Compound  Case  Theory  Remark  Result
cyclo[CH<sub>2</sub>CH<sub>2</sub>CH<sub>2</sub>CH<sub>2</sub>CH<sub>2</sub>]* → cyclo[CH<sub>2</sub>CH<sub>2</sub>CH<sub>2</sub>CH<sub>2</sub>CH]* + H* on Co(0001)  -  harmonic transition-state theory on rev-vdW-DF2  this method missed its lab check on barriers  lg(k<sub>fwd</sub>/s⁻¹) at 200 °C 4.6; lg(k<sub>fwd</sub>/s⁻¹) at 300 °C 5.9; lg(k<sub>fwd</sub>/s⁻¹) at 400 °C 6.9; log10 of the reverse rate constant in s⁻¹ at 300 °C, per site at unit coverages 6.3; log10 of the probability of reaction per surface impingement from the gas at 300 °C -5.4
zinc blende ZnO with Na on 25% of the cation sites and Ga on 25% of the cation sites  stress-free, one quasi-random Zn24Na12Ga12O48 cell  r2SCAN+rVV10  -  ECN of O 3.4; mean bond length at O sites 1.946 angstrom
ionizing electron–Mn(OAc)<sub>2</sub> collision in the gas phase that yields the Mn(OAc) cation, a neutral OAc fragment and 2 free electrons  -  B2GP-PLYP-D3(BJ)//ωB97X-D3(BJ)  not checked against measurements  thermochemical onset at 0 K 11.86 eV
gas-phase dissociative ionization e⁻ + Sn(OH)(OiPr) → Sn(OiPr)⁺ + OH + 2 e⁻  -  CCSD(T)//ωB97X-D3(BJ)  not checked against measurements  thermochemical onset at 0 K 10.44 eV
gas-phase reaction Y(acac)3 → Y(acac)2 + acac  acac: acetylacetonato  ωB97M(2)//PBE0-D3(BJ)  not checked against measurements; the functionals disagree widely  BDE_298 538.5 kJ mol⁻¹
gaseous TaO(NH2)3  name: triamidooxotantalum  binary-encounter-Bethe (BEB) theory on Hartree-Fock orbitals with an ωB97M-V threshold  not checked against measurements; Hartree-Fock's electronic state may differ from DFT's  Maxwell-averaged electron ionisation rate coefficient ⟨σv⟩ at T<sub>e</sub> = 2 eV 2.9e-16 m³/s; Maxwell-averaged electron ionisation rate coefficient ⟨σv⟩ at T<sub>e</sub> = 3 eV 2.4e-15 m³/s; Maxwell-averaged electron ionisation rate coefficient ⟨σv⟩ at T<sub>e</sub> = 5 eV 1.6e-14 m³/s; Maxwell-averaged electron ionisation rate coefficient ⟨σv⟩ at T<sub>e</sub> = 10 eV 8.4e-14 m³/s
product complex of the gas-phase reaction Al(CH3CH(CH3)O)(CH3)2 + Si(OH)(OSiH3)3 → Al(OSi(OSiH3)3)(CH3)2 + CH3CH(CH3)OH  singlet; second reactant: a molecular model of a lone silanol; surface modeled: silica  PBE0-D3(BJ)//ωB97X-D3(BJ)  not checked against measurements  enthalpy at 298 K with respect to the infinitely separated reactants -150.8 kJ mol⁻¹
amorphous InGaZnO<sub>4</sub>  O atom (bonded to 1 In and 2 Ga; 2.91 Å from the defect) at an O vacancy holding two H (charge 0; as one H on metal and a hydroxyl; the missing O was bonded to 3 In; nearest metals In at 2.0 Å, In at 2.1 Å, In at 2.3 Å, Zn at 3.0 Å and Zn at 3.2 Å)  DFT (r2SCAN)  such values missed their lab check; a learned potential made the glass; it may ionize in a larger cell; includes a lasting rearrangement of the glass  ¹⁷O NMR quadrupolar coupling parameter C_Q 5.79 MHz; EFG asymmetry parameter η 0.04
Si-terminated C54 TiSi2(011) with a flat, clean surface  cut with its top layer 0.96 Å above the next (Ti) layer, primitive surface cell, with a the shortest axis and c the longest  DFT (r2SCAN)  -  change in the topmost interlayer distance, relative to its unrelaxed value -9.2 %
Al<sub>0.67</sub>Sc<sub>0.33</sub>N (wurtzite), Mg content 8.33% and Ti content 8.33% of cation sites  zero stress, one Al<sub>24</sub>Sc<sub>16</sub>Ti<sub>4</sub>Mg<sub>4</sub>N<sub>48</sub> special quasirandom structure (SQS), single-domain  hybrid DFT (HSE06)  the same calculation in r2SCAN+rVV10 missed its lab check; uncertain, as one strain is very soft; functionals disagree widely  piezoelectric tensor component d<sub>33</sub> 55.1 pm/V
free pair of neutral fluorine and chlorine atoms  classical trajectories on the repulsive branch of the lowest potential curve found, at the stated c.m. energy  scalar-relativistic ωB97M-V  not checked against measurements  σ<sub>MT</sub>(E = 100 eV) 2.07 Å²; σ<sub>MT</sub>(E = 300 eV) 1.24 Å²; σ<sub>MT</sub>(E = 1000 eV) 0.552 Å²; σ<sub>MT</sub>(E = 3000 eV) 0.219 Å²
aqueous half-reaction [CeF(H2O)7]³⁺ + e⁻ ⇌ [CeF(H2O)7]²⁺  -  PBE0-D3(BJ)/SMD//B3LYP-D4 with 12 explicit outer waters  the method's mean absolute error on like measurements is 0.19 V; a structure keeps a stray imaginary mode  standard reduction potential vs. SHE 1.96 V
HfO<sub>2</sub>(-111) (monoclinic, hydroxylated, terminal OH 2.3/nm², bridging OH 2.3/nm²)  band of the O-H stretch of hydrogen-bonded OH bonded to two Hf (the higher in wavenumber of 2 such; one mode per cell) at the reacting site after the step O-H* + MoO2Cl2 → O-MoO2Cl* + HCl, simulation cell of 1.3 nm²  rev-vdW-DF2  such values missed their lab check in r2SCAN+rVV10; the product may have lower forms  harmonic normal-mode frequency 3524 1/cm
free pair of neutral beryllium and oxygen atoms  lowest state found, impact parameter b = 0, vs. E<sub>cm</sub>  scalar-relativistic MP2  not checked against measurements  classical turning point at 1 eV 0.983 angstrom; classical turning point at 3 eV 0.948 angstrom; classical turning point at 10 eV 0.862 angstrom; classical turning point at 30 eV 0.728 angstrom; classical turning point at 100 eV 0.500 angstrom; classical turning point at 300 eV 0.3169 angstrom
gas-phase reaction e + InH<sub>3</sub>(NH<sub>3</sub>) → InH<sub>2</sub>(NH<sub>3</sub>) + H⁺ + 2e  -  ωB97M-V//ωB97X-D3(BJ)  not checked against measurements  thermochemical onset at 0 K 16.65 eV
adsorbate-free TiN(100) paired with non-crystalline SiO<sub>2</sub> bearing 4.1 OH per square nanometre  initial uptake of W(CO)6 with no inhibitor, precursor gas at 10 Pa  transition-state theory on r2SCAN+rVV10 (no better than guessing on published processes)  this method missed its lab check on sticking probabilities; first steps on ideal surfaces, not a film's selectivity; one patch of a glass that a learned potential made; the slab has a lower form; this approach missed its lab check on selectivity  log₁₀(r(TiN(100))/r(SiO<sub>2</sub>)), T = 150 °C 12.5
N on O's site in amorphous In-Ga-Zn oxide (In:Ga:Zn = 1:1:2)  at an O site originally bonded to Ga at 1.79 Å, Ga at 1.85 Å, Zn at 1.94 Å  hybrid DFT (HSE06)  a learned potential made the glass; not checked against measurements, and a related check on crystals missed; a single hole may be bound too weakly; one site in one model  effective correlation energy U -0.47 eV
clean (111) facet of Cu  reaction [C6H4N3]* + Ru(tmm)(CO)3 → [C6H4N3]Ru(tmm)(CO)2* + CO (Ru(tmm)(CO)3 = tricarbonyl(trimethylenemethane)ruthenium) at a full inhibitor layer of benzotriazole (bound by benzotriazole → C6H4N3* + ½ H2; 4.7 per nm²), 10 Pa gas pressure, 1.48 nm² cell  transition-state theory on r2SCAN+rVV10  not checked against measurements; from a constrained structure, not a true saddle; with estimated vibrations  log10 of the prefactor of the reaction from the adsorbed state in s⁻¹ at 250 °C 13.0; log10 k<sub>fwd</sub> (k<sub>fwd</sub> in s⁻¹, adsorbed reactant) at 250 °C -28.8
gas-phase oxygen atom transfer reaction WO<sub>3</sub> + CO → WO<sub>2</sub> + CO<sub>2</sub>  -  ωB97X-D3(BJ)  -  length of the reacting W–O bond in the first reactant 1.71 angstrom; W-O Mayer BO (reacting bond, reactant 1) 2.01; Hirshfeld atomic charge on tungsten in reactant 1 1.05 e
gaseous Sr(O2CH)  name: (formato)strontium  ωB97M-V//ωB97X-D3(BJ)  -  Sr(5s) character of the hole left by vertical ionisation 84 %; fraction of the vertically ionized orbital outside the occupied free-atom shells 12 %; hole-orbital RMS radius (vertical ionisation) 2.4 angstrom
gaseous Ru(C5Me5)(C6H9O) (C6H9O has SMILES C=C(C)C=C(C)[O-])  from the crystal with space group P212121, 4 formula units per primitive cell  rev-vdW-DF2  -  dipole moment μ 3.18 D; average Ru–O bond length 2.169 angstrom; average Ru–C bond length 2.186 angstrom
an O vacancy with added 2 H near the interface of amorphous Al2O3 on amorphous InGaZn4O7  0.7 Å into the amorphous Al2O3 from interface 1  hybrid DFT (HSE06)  one site in one model; one charge is only metastable; includes a wider rearrangement of the stack; this method missed its lab check  thermodynamic transition level ε(+2/+1) relative to the valence band maximum of amorphous InGaZn<sub>4</sub>O<sub>7</sub> 6.37 eV; thermodynamic transition level ε(+2/0) relative to the valence band maximum of amorphous InGaZn<sub>4</sub>O<sub>7</sub> 3.33 eV
Co/Si-terminated CoSi(100) with adsorbed BN  -  RPBE//rev-vdW-DF2  the same calculation in rev-vdW-DF2 missed its lab check  energy of formation from BH<sub>3</sub>(g), NH<sub>3</sub>(g) and H<sub>2</sub>(g) 0.05 eV
Al(Me-amd)(C2H5)2 adsorbed on Al/Ni-terminated NiAl(110)  Me-amd: N,N'-dimethylacetamidinate  rev-vdW-DF2  this method missed its lab check  E<sub>ads</sub> (negative if bound) -1.47 eV; formation energy w.r.t. Al(s) + CH<sub>4</sub>(g) + NH<sub>3</sub>(g) + H<sub>2</sub>(g) 4.67 eV